gas-phase reaction ZnMeBr → ZnMe + Br / r2SCAN-D4//PBE0-D3(BJ) / bond dissociation enthalpy at 298 K 400.1 kJ/mol
C15 Mo2Zr / TASK (remark: not checked against measurements) / product ρλ of resistivity and mean free path (constant mean free path) 12.0 ×10⁻¹⁶ Ω m²
COOH* -> CO2* + H* on RhSi(011) with the MnP structure, Si-terminated, in the b < a < c setting / optB88-vdW//rev-vdW-DF2 (remark: not checked against measurements) / reaction energy (each species adsorbed separately) -0.29 eV
H-covered 4H-SiC(000-1) with bilayer steps, reaction SiH3(g) + H* → SiH4(g) (abstraction by a radical) at a surface Si atom at a step's edge, 2.62 nm² cell / ωB97M-V//r2SCAN+rVV10 with a CCSD(T) cluster correction (remark: not checked against measurements) / adsorption energy before reaction (negative if bound) -0.22 eV / reaction energy (from the separated reactants to the separated products) -0.04 eV / reaction energy (from the separated reactants to the adsorbed products, before desorption) -0.27 eV / desorption energy of the gaseous product 0.24 eV